DFT results

## Y6S3Te2Se4 (space group P1)
r²SCAN+rVV10 results
remark: doubtful
electron effective mass: 0.71 m_e